DFT results

La$_5$Y$_3$Sb$_8$ in R-3m, point defect La$_{Y}^{0}$, supercell size: 32 atoms by r²SCAN => computed energy gap between occupied and unoccupied states 0.000 eV
In7PAs4Sb2 in R3m by HSE => computed energy gap between occupied and unoccupied states 0.102 eV
InAl$_2$NP$_2$ in Imm2, point defect V$_{Al}^{0}$, supercell size: 30 atoms by r²SCAN+D3(BJ) => computed energy gap between occupied and unoccupied states 0.181 eV
Mo$_4$SSe$_4$Te$_3$ in Cm, point defect Mo$_{Te}^{0}$ (site 1 of 3), supercell size: 24 atoms by HSE => computed energy gap between occupied and unoccupied states 0.087 eV, total spin magnetic moment of the cell 2 μB, maximum atom-resolved spin moment 1.584 μB
Hg4S2SeTe in Pmm2, I substituting for Se, 1 in 4 by HSE => computed energy gap between occupied and unoccupied states 0.000 eV
WGeAs in C2/m, neutral Ge vacancy, 36-atom cell by HSE (remark: doubtful: the moment doesn't fit the electron count, so bands are partly filled on this k-mesh) => computed energy gap between occupied and unoccupied states 0.000 eV, total spin magnetic moment of the cell 0.753 μB, maximum atom-resolved spin moment 0.533 μB
InGaSeTe in P6$_3$mc, point defect Zn$_{In}$, sublattice concentration 1/8 by HSE06+D3(BJ) => computed energy gap between occupied and unoccupied states 0.000 eV
In$_5$Ga$_2$N$_7$ in I-4m2, point defect Sn$_{In}$ (site 1 of 3), 20% Sn substitution by SOGGA => computed energy gap between occupied and unoccupied states 0.000 eV
AlBAs2 in P1, neutral As vacancy (site 1 of 6), 24-atom cell by GGA-PBEsol => computed energy gap between occupied and unoccupied states 0.000 eV
Mg$_3$ZnSn$_2$O$_8$ in Imm2, point defect V$_{Mg}^{0}$ (6-fold site), supercell size: 28 atoms by HSE => computed energy gap between occupied and unoccupied states 1.546 eV, total spin magnetic moment of the cell 2 μB, maximum atom-resolved spin moment 0.451 μB
Mo$_2$SnS$_6$ in P3m1, point defect P$_{S}$ (site 5 of 6), sublattice concentration 1/24 by HSE06+D3(BJ) => computed energy gap between occupied and unoccupied states 0.000 eV
In$_6$GaP$_4$As$_3$ in Cm by DFT-LDA => computed energy gap between occupied and unoccupied states 0.000 eV
CuSbS in Pnma by PBEsol+SOC => computed energy gap between occupied and unoccupied states 0.000 eV
tritin tetraoxide in P2$_1$/c, point defect Au$_{Sn}$ (3-fold site), sublattice concentration 1/12 by HSE => computed energy gap between occupied and unoccupied states 0.000 eV
NbVI$_6$ in P-31m, neutral vanadium-on-I antisite defect, supercell size: 24 atoms by N12 => computed energy gap between occupied and unoccupied states 0.045 eV
MgBiO3 in R3, Lu substituting for Mg (site 2 of 2), 1 in 8 by HSE => computed energy gap between occupied and unoccupied states 0.000 eV
SnGe$_{11}$ in P-4m2, point defect P$_{Ge}$ (site 1 of 6), sublattice concentration 1/44 by GFN1-xTB (tight binding) => computed energy gap between occupied and unoccupied states 0.000 eV
diarsenic triselenide in C2/m, point defect Ti$_{As}$ (6-fold site), 8.33% Ti substitution by HSE (remark: doubtful: a missing or small moment may come from starting with too little spin, or none) => computed energy gap between occupied and unoccupied states 0.000 eV
α-strontium metasilicate, point defect Sb$_{Si}$ (site 2 of 2), sublattice concentration 1/6 by HSE => computed energy gap between occupied and unoccupied states 2.120 eV, total spin magnetic moment of the cell 1 μB, maximum atom-resolved spin moment 0.282 μB
TaNb$_2$P$_3$ in Cm, point defect Nb$_{Ta}^{0}$ (site 2 of 2), supercell size: 48 atoms by HSE => computed energy gap between occupied and unoccupied states 0.000 eV
Ga$_6$N$_2$P$_3$As in P3m1, point defect V$_{P}^{0}$ (site 1 of 3), supercell size: 36 atoms by HSE (remark: doubtful: the moment doesn't fit the electron count, so bands are partly filled on this k-mesh) => computed energy gap between occupied and unoccupied states 0.000 eV, total spin magnetic moment of the cell 1.5 μB, maximum atom-resolved spin moment 0.263 μB
ZrTiSn$_2$Se$_8$ in P3m1 by BEEF-vdW => computed energy gap between occupied and unoccupied states 0.151 eV
RuAl$_2$ in I4/mmm, point defect Hg$_{Al}$, 25% Hg substitution by r²SCAN => computed energy gap between occupied and unoccupied states 0.000 eV
In$_7$NP$_6$ in Cm, point defect Ge$_{In}$ (site 3 of 7), sublattice concentration 1/21 by r²SCAN => computed energy gap between occupied and unoccupied states 0.000 eV